Crystal  Space group  System  observed  Functional  Remark  Result
Au₅Li₆Na(010) surface  Immm, No. 71  -  -  DFT-r2SCAN  -  work function 2.64 eV
LiNi₃O₄  P1̄, No. 2  -  -  DFT-r2SCAN  -  elongation of the equilibrium shape 1.13; flatness of the equilibrium shape 1.05; share of the equilibrium shape on its main form of face 34 %; mean surface energy of the equilibrium shape 0.987 J/m²; formation energy of a 5 nm particle -1.272 eV per atom; sphericity of the equilibrium shape 0.82
Gd₅O₁₂Y₃  I2₁2₁2₁, No. 24  -  -  r2SCAN+rVV10  -  bulk modulus 147 GPa
Co₃NiSi₈  Pm3̄m, No. 221  -  -  DFT-r2SCAN  -  density 5.08 g/cm³; energy above competing phases -9 meV/atom; cohesive energy 5.09 eV/atom; states at Fermi level 0.26 per eV per atom
Ag₈AlGa₇Mg₁₆Te₃₂(110) surface  I4̄2m, No. 121  -  -  DFT-r2SCAN  -  surface energy 0.33 J/m2
AgAl₃₁As₂₄Sb₈  R3m, No. 160  -  -  r2SCAN+rVV10  -  formation energy -0.44 eV/atom
Ge₂NbTi₂  P4/mbm, No. 127  Clᵢ  -  DFT-r2SCAN  -  binding energy of one added Cl atom -0.75 eV; volume that one added Cl atom takes up 17.8 Å³; change of the cell's net moment with one Cl atom added 0.00 μB
LaO₄U  Fddd, No. 70  -  -  DFT-r2SCAN  -  mean surface energy of the equilibrium shape 0.748 J/m²; share of the equilibrium shape on its main form of face 64 %; flatness of the equilibrium shape 1.15; elongation of the equilibrium shape 1.39; sphericity of the equilibrium shape 0.85; formation energy of a 5 nm particle -3.641 eV per atom
Hf3FeGe3  C2/m  -  -  DFT-r2SCAN  -  density 11.22 g/cm³; energy above competing phases 35 meV/atom; cohesive energy 5.66 eV/atom; states at Fermi level 0.40 per eV per atom
Ca₃O₇Zr₂  Cmc2₁, No. 36  -  -  r2SCAN+rVV10  -  bulk modulus 147 GPa
niningerite (MgS)  -  -  bulk modulus 78.9 GPa  DFT-r2SCAN  -  bulk modulus 80 GPa
InScTe₃  Cmc2₁, No. 36  start: r²SCAN  -  G0W0@r2SCAN  -  least direct gap by G0W0 from r2SCAN 1.72 eV; excess of the least direct gap over the band gap by G0W0 from r2SCAN 0.09 eV
CaLa3O4Se3  Amm2  -  -  DFT-r2SCAN  -  formation energy -2.89 eV/atom
As₃Fe₄Ge  Pm, No. 6  -  -  DFT-r2SCAN  -  density 7.76 g/cm³; energy above competing phases 57 meV/atom; cohesive energy 3.94 eV/atom; states at Fermi level 0.49 per eV per atom
InAsSe  Pm  -  -  r2SCAN+rVV10  -  volume 30.4 Å³/atom
Cu₂HgSSnTe₃(111) surface  Cm, No. 8  -  -  r2SCAN+rVV10  -  surface energy 0.46 J/m2
Cu₂Y  Imma, No. 74  -  -  DFT-r2SCAN  -  density 6.76 g/cm³; energy above competing phases -16 meV/atom; cohesive energy 4.22 eV/atom; states at Fermi level 0.60 per eV per atom
CuHf4N3  R-3m  -  -  DFT-r2SCAN  -  formation energy -1.42 eV/atom
O₁₅Ra₅Ta₄  P3̄m1, No. 164  -  -  DFT-r2SCAN  -  formation energy -3.22 eV/atom
In2GeTe4  I-4  (211) surface  -  DFT-r2SCAN  may be polar  surface energy 0.21 J/m2
CHf₃Si  Cmcm, No. 63  single cobalt impurity atom  -  DFT-PBEsol  -  heat of solution of Co 0.35 eV; heat of solution of Co at saturation 1.17 eV; change of volume by one atom of Co -1.7 Å³
O₄SnV  Cmmm, No. 65  -  -  DFT-r2SCAN  -  bulk modulus 234 GPa
AlGaTi₂  P4/mmm, No. 123  -  -  DFT-r2SCAN  -  bulk modulus 125 GPa
BiIn2GaS6  P21/m  interstitial Zn  -  the study of a defect in DD-RSH-CAM (with r2SCAN+rVV10's lattice and size correction)  -  defect's donor level by DD-RSH-CAM, below the conduction-band bottom 0.87 eV; defect's deepest level by DD-RSH-CAM, from the nearer band edge 0.87 eV